DFT results

Task: estimate the PBE+D3(BJ) result for In2SeS (P-6m2) (-0.75% biaxial strain in the (0001) plane).
Answer: strain energy per atom 0.871 meV atom⁻¹ and average in-plane stress (tensile positive) -0.634 GPa

Q: What does PET-OMAD-S (machine-learned potential) give for Ti3HfN2 (Pmn21) (biaxially strained by -1.2% in the (001) plane)?
A: The strain energy per atom is 4.686 meV atom⁻¹ and the average in-plane stress (tensile positive) is -2.786 GPa.